crystal, symmetry, system, functional, remark, E(pair) − E(isolated defects) [eV]
Ga6AlCN6, "C2, #5", middle dopant pair, r2SCAN, doubtful, -0.040
Bi3Sb3O3AsS5, "Cmm2, #35", middle dopant pair, PBEsol+D3, doubtful: it includes the strain energy of another functional's geometry, 0.712
Pb4Hf2Ti2SeO11, "P1, #1", near configuration, SCAN+rVV10, doubtful: it includes the strain energy of another functional's geometry, -1.411
ZrRu17, "C2/m, #12", middle dopant pair, PET-OMAD-S (machine-learned potential), -, -0.221
Sr3Hf3HO8, P1, close pair, PBEsol, "doubtful: the cells may differ in a second way, such as a distortion that only some of them made, so their differences needn't come from the stated change", -0.865
YTa7Se4, "Imm2, #44", far configuration, rev-vdW-DF2, doubtful: it includes the strain energy of another functional's geometry, -2.684
Fe3Nb3SO11, "P1, #1", middle dopant pair, r2SCAN, not the ground state; doubtful: it includes the strain energy of another functional's geometry, 0.096
Cs2Fe2TeI7, "P1, #1", near configuration, HSE06, not the ground state; doubtful: it includes the strain energy of another functional's geometry, -1.366
Y7Sc7Te2Se12, "R3, #146", far configuration, HSE06, doubtful: it includes the strain energy of another functional's geometry, -0.047
Ti11PbAu4, "Cc, #9", middle dopant pair, PET-OMat-S (machine-learned potential), -, 0.162
NaTi7Al4N4, "Pm, #6", near configuration, HSE06, doubtful: it includes the strain energy of another functional's geometry, -0.019
Na6P2SbSe7, Cm, close pair, SOGGA11, doubtful: it includes the strain energy of another functional's geometry, -1.227
Cu2Ru10Ir15Co9, "P31m, #157", near configuration, CHGNet 0.3.0 (machine-learned potential), -, -0.135
GaPb5STe5, "P1, #1", near configuration, PET-MAD-S 1.6 (machine-learned potential), -, 0.179
Ta6VMo5C2N6, "Cm, #8", far configuration, PBEsol, doubtful: the reference from which the result counts may be unsound, 0.079
Ag9Cu9Al16In2, "Cm, #8", far configuration, HSE06, doubtful: it includes the strain energy of another functional's geometry, -0.079